Simulation summary

r2SCAN+U run on Li₂PbNiO₄ [Imma] finished: ⟨μ_spin(Ni)⟩ including induced moments = 2 μ_B
r2SCAN run on Pd₂PtAg₂Au₂ [C2/m] finished: elastic stiffness C11 = 225 GPa, elastic stiffness C12 = 135 GPa, elastic stiffness C13 = 118 GPa, elastic stiffness C22 = 197 GPa, elastic stiffness C23 = 139 GPa, elastic stiffness C33 = 227 GPa
r2SCAN run on CsNaN₄ [I4₁/amd] finished: density of states at the Fermi energy = 0.33 per eV per atom
r2SCAN run on Ni2In-type MnCoSi finished: magnitude of the Co quadrupole coupling constant = 66.9 MHz, highest pure quadrupole resonance frequency of cobalt = 14.3 MHz, electric field gradient Vzz at Si = 5.32 ×10²¹ V/m², EFG asymmetry parameter η at the Si site = 0.00
r2SCAN run on BaVF7 [P21/m] finished: me* = 38.00 m_e
HSE06 run on Sr₂Bi₄Ti₅O₁₈ [P1] finished: calculated electronic band gap = 3.89 eV
r2SCAN run on Tb₃CuSnS₇ [P6₃] finished: average QTAIM charge of Tb = 1.98 e, average QTAIM charge of Cu = 0.38 e, average QTAIM charge of Sn = 1.62 e, average QTAIM charge of S = -1.13 e
r2SCAN run on LaY₂Cu [P4mm] finished: abs. cross section per particle volume (small sphere in water, 400–700 nm) = 22 μm²/μm³, abs. cross section per particle volume (small sphere in water, 700–1350 nm) = 5.6 μm²/μm³
r2SCAN+rVV10 run on In₂ThBr₆ [C2/c] finished: effective mass of holes at an angle of 13° to [101] = 2.0 m_e, hole effective mass along the b axis = 2.9 m_e, effective mass of holes at an angle of 15° to [101̄] = 4.3 m_e
r2SCAN+rVV10 run on Ca₃Bi₂ [P3̄m1] finished: modulus of elasticity in shear = 13.0 GPa, tensile modulus = 34.0 GPa, ν = 0.31, density = 5.11 g/cm³, bulk modulus −V(∂P/∂V) = 24.5 GPa, A^U = 4.9
r2SCAN run on B2 ScIr finished: reflectance at 450 nm = 30 %, reflectance at 550 nm = 56 %, reflectance at 633 nm = 66 %, reflectance at 650 nm = 68 %
r2SCAN+rVV10 run on PbErInCl₆ [P3̄1c] finished: atomic volume = 31.7 Å³ per atom
r2SCAN+rVV10 run on C8H7BF3K [Pca21] finished: elastic stiffness C11 = 26.5 GPa, elastic stiffness C12 = 7.1 GPa, elastic stiffness C13 = 3.2 GPa, elastic stiffness C22 = 22.0 GPa, elastic stiffness C23 = 3.9 GPa, elastic stiffness C33 = 19.1 GPa
r2SCAN run on Ta₅Mn₄Ru [P4/mmm] finished: modulus of elasticity in shear = 126 GPa, tensile modulus = 326 GPa, ν = 0.29, density = 14.1 g/cm³, bulk modulus −V(∂P/∂V) = 259 GPa, A^U = 0.35
r2SCAN run on Sc₂CS [R3̄m] finished: electric field gradient Vzz at Sc = 0.52 ×10²¹ V/m², EFG asymmetry parameter η at the Sc site = 0.00, magnitude of the Sc quadrupole coupling constant = 2.79 MHz, highest pure quadrupole resonance frequency of scandium = 0.598 MHz, electric field gradient Vzz at C = 0.20 ×10²¹ V/m², EFG asymmetry parameter η at the C site = 0.00
r2SCAN run on Ti₃CoIr₂ [Cmmm] finished: mean Bader basin volume V_Bader of Ti = 9.2 Å³, mean Bader basin volume V_Bader of Co = 15.3 Å³, mean Bader basin volume V_Bader of Ir = 21.7 Å³